We ran DFT (PBEsol) on K2CuAuCl6 (I4/mmm) (+1.5% biaxial strain in the (001) plane) and found that its volume per atom is 26 Å³/atom.